Calculated properties

Compound & Symmetry & Case & Functional & Remark & Result \\
\hline
B-doped wurtzite Al$_{0.75}$Sc$_{0.25}$N with B on 8.33% of cation sites & - & (0001) thin film, in-plane biaxial strain 0%, one Al$_{32}$Sc$_{12}$B$_{4}$N$_{48}$ quasirandom supercell, homogeneous ferroelectric switching along the path through the planar h-BN-like configuration & r2SCAN+rVV10 & this method missed its lab check; real films switch at far lower fields & intrinsic E$_{c}$ from the steepest slope of the path (forward) 19.7 MV/cm; intrinsic coercive field from the maximum slope of the switching path, backward 23.2 MV/cm \\
tetragonal CuAl$_{2}$ & #140 & substitutional Fe impurity at the Cu site (Fe$_{\mathrm{Cu}}$) & r2SCAN + defect scattering theory & not checked against measurements; it's magnetic in only some functionals & direction-averaged residual resistivity per atomic percent in the dilute limit 8.71 μΩ cm per at.%; specific residual resistivity along the a axis (dilute limit) 8.69 μΩ cm per at.%; specific residual resistivity along the c axis (dilute limit) 8.74 μΩ cm per at.% \\
chlorine-terminated Ge(001)-2×1 surface & - & reaction SiCl2(g) + Cl* → SiCl3* (insertion in a surface bond) at a surface Ge atom, slab model with a 2.56 nm² lateral cell & ωB97M-V//r2SCAN+rVV10 with a CCSD(T) cluster correction & not checked against measurements & binding energy before reaction (negative if bound) -0.28 eV; E$_{rxn}$ (product vs. separated reactants) -2.23 eV \\
beta-Si3N4 & P63/m & interstitial N, charge +1, C1 symmetry, atom: the defect's N, with 1 N and 2 Si as neighbours & r2SCAN & the structure may be metastable in r2SCAN & maximum eigenvalue of the atom's 3×3 on-site Hessian block (all other atoms frozen) 76.5 eV/Å²; on-site force constant along the intermediate principal axis (all other atoms fixed) 23.3 eV/Å²; on-site force constant along the softest direction (all other atoms fixed) 7.70 eV/Å² \\